DFT-HSE06 run on ferroelectric orthorhombic hafnium oxide, Sr dopant on a Hf site complexed with an Y dopant on a Hf site (Sr_Hf–Y_Hf), charge 0, spin 1/2, about C1 symmetry, nucleus: O with 2 Hf at 2.10 to 2.12 Å, 1 O at 2.33 Å and 1 Sr at 2.47 Å, with the most spin (remark: a lower, rearranged state exists; the electron may be partly the host's own) finished: oxygen-17 hyperfine interaction tensor eigenvalue closest to zero = 57.9 MHz, intermediate-magnitude principal value of the ¹⁷O hyperfine tensor = 59.3 MHz, largest-magnitude principal value of the ¹⁷O hyperfine tensor = -269 MHz, core correction A1c to the ¹⁷O Fermi-contact hyperfine coupling = 93.3 MHz
DFT-HSE06 run on monoclinic gallium oxide, Cl dopant on an O site complexed with a Mg dopant on a Ga site (Cl_O–Mg_Ga), charge +1, spin 1/2, on the O site with 3 Ga at a mean 1.91 Å and the Ga site with 6 O at a mean 2.00 Å, about C1 symmetry, nucleus: O with 3 Ga at 1.85 to 1.93 Å, 2.74 Å from the atom with the most spin finished: oxygen-17 hyperfine interaction tensor eigenvalue closest to zero = 0.77 MHz, intermediate-magnitude principal value of the ¹⁷O hyperfine tensor = 0.94 MHz, largest-magnitude principal value of the ¹⁷O hyperfine tensor = -17.5 MHz, core correction A1c to the ¹⁷O Fermi-contact hyperfine coupling = 4.83 MHz
DFT-HSE06 run on α-alumina (R-3c, no. 167), C dopant on an O site complexed with a Ca dopant on an Al site (C_O–Ca_Al), charge -1, spin 1, about C1 symmetry, nucleus: O with 4 Al at 1.85 to 1.97 Å, 2.66 Å from the atom with the most spin finished: oxygen-17 hyperfine interaction tensor eigenvalue closest to zero = -12.6 MHz, intermediate-magnitude principal value of the ¹⁷O hyperfine tensor = -12.7 MHz, largest-magnitude principal value of the ¹⁷O hyperfine tensor = -23.5 MHz, core correction A1c to the ¹⁷O Fermi-contact hyperfine coupling = 2.53 MHz
DFT-HSE06 run on wurtzite zinc oxide (P63mc, no. 186), Cu dopant on a Zn site complexed with a Li dopant on a Zn site (Cu_Zn–Li_Zn), charge 0, spin 1, about Cs symmetry, nucleus: O with 1 Cu at 1.90 Å and 3 Zn at 2.02 to 2.04 Å, 1.9 Å from the atom with the most spin, mean of 2 alike finished: oxygen-17 hyperfine interaction tensor eigenvalue closest to zero = -3.81 MHz, intermediate-magnitude principal value of the ¹⁷O hyperfine tensor = -8.48 MHz, largest-magnitude principal value of the ¹⁷O hyperfine tensor = -61.3 MHz, core correction A1c to the ¹⁷O Fermi-contact hyperfine coupling = 17.3 MHz
DFT-HSE06 run on HfZrO4 (Pc), Ta on Hf's site next to Y on Hf's site, polar orthorhombic phase, Hf and Zr in alternate (001) planes, charge +1, spin 1/2, about C1 symmetry, nucleus: O with 1 Hf at 2.03 Å, 1 Zr at 2.14 Å, 1 O at 2.33 Å and 1 Y at 2.42 Å, 2.33 Å from the atom with the most spin (remark: a lower, rearranged state exists) finished: oxygen-17 hyperfine interaction tensor eigenvalue closest to zero = 17.2 MHz, intermediate-magnitude principal value of the ¹⁷O hyperfine tensor = 18.3 MHz, largest-magnitude principal value of the ¹⁷O hyperfine tensor = -165 MHz, core correction A1c to the ¹⁷O Fermi-contact hyperfine coupling = 52.5 MHz
DFT-HSE06 run on alpha-quartz silica (P3221, no. 154), S dopant on an O site complexed with an O self-interstitial (S_O–O_i), charge +1, spin 1/2, about C1 symmetry, nucleus: O with 2 Si at 1.62 Å, 3.07 Å from the atom with the most spin finished: oxygen-17 hyperfine interaction tensor eigenvalue closest to zero = -9.31 MHz, intermediate-magnitude principal value of the ¹⁷O hyperfine tensor = -9.35 MHz, largest-magnitude principal value of the ¹⁷O hyperfine tensor = -18.4 MHz, core correction A1c to the ¹⁷O Fermi-contact hyperfine coupling = 2.12 MHz
DFT-HSE06 run on α-quartz germanium dioxide, Y dopant on a Ge site (Y_Ge), charge +2, spin 3/2, about C1 symmetry, nucleus: O with 1 Ge at 1.71 Å and 1 Y at 1.98 Å, 2.96 Å from the atom with the most spin (remark: a lower, rearranged state exists; a state with opposed spins is lower; the ground state is unsure) finished: oxygen-17 hyperfine interaction tensor eigenvalue closest to zero = -0.22 MHz, intermediate-magnitude principal value of the ¹⁷O hyperfine tensor = 0.36 MHz, largest-magnitude principal value of the ¹⁷O hyperfine tensor = -7.37 MHz, core correction A1c to the ¹⁷O Fermi-contact hyperfine coupling = 2.29 MHz
DFT-HSE06 run on c-indium oxide, Ga dopant on an In site complexed with a Mg dopant on an In site (Ga_In–Mg_In), charge 0, spin 1/2, on the In site with 6 O at a mean 2.18 Å and the In site with 6 O at a mean 2.19 Å, about C1 symmetry, nucleus: O with 1 Mg at 2.09 Å and 3 In at 2.18 to 2.29 Å, 2.58 Å from the atom with the most spin (remark: a lower, rearranged state exists) finished: oxygen-17 hyperfine interaction tensor eigenvalue closest to zero = -2.33 MHz, intermediate-magnitude principal value of the ¹⁷O hyperfine tensor = -2.72 MHz, largest-magnitude principal value of the ¹⁷O hyperfine tensor = -74.3 MHz, core correction A1c to the ¹⁷O Fermi-contact hyperfine coupling = 20.8 MHz